Zinc-site palladium in zinc-blende ZnTe was studied in HSE06 (remark: spin-orbit coupling matters here, and is left out; less sure for a partly filled d or f shell), where its acceptor ionization energy (0/−1) equals 0.77 eV, its (0/−1) defect level below the bottom of the conduction band equals 1.56 eV, its (−1/−2) defect level above the top of the valence band equals 1.61 eV and its (−1/−2) defect level below the bottom of the conduction band equals 0.72 eV.
Within detailed balance with unit sticking on optB88-vdW//rev-vdW-DF2, CH3F/Rh(100) (remark: the same calculation in rev-vdW-DF2 missed its lab check on binding energies) is found to have a log10 k_des(200 °C) in s⁻¹ of 11.4, a log10 k_des(300 °C) in s⁻¹ of 11.8 and a log10 k_des(400 °C) in s⁻¹ of 12.0.
the aqueous cleavage of the Zn-O bond of Zn(OH)(H2O)2-OSn(OH)3 (a cluster model of an oxide of In, Ga, Zn or Sn, such as IGZO or ITO) by HF with H3O⁺ (3 additional explicit water molecules, 1 M preassociated etchant, incoming ligand binds to the metal first) was studied in PBE0-D3(BJ)/SMD//B3LYP-D4 (remark: this method missed its lab check; includes the metal's uptake of water; the metal may hold too few waters; forms with a further bridge, which can be much lower, were left out), where its product-complex free energy at 25 °C, referenced to the free reactants equals -122.9 kJ/mol.
An O atom (bonded to 2 In and 1 Ga at 1.98 to 2.16 Å) in amorphous indium gallium oxide with an atomic In:Ga ratio of 2:1 (non-defective cell, melt-quench realization 4) was studied in r²SCAN (remark: such values missed their lab check; a learned potential made the glass), where its ¹⁷O QCC (C_Q) equals 4.47 MHz and its electric field gradient asymmetry parameter equals 0.77.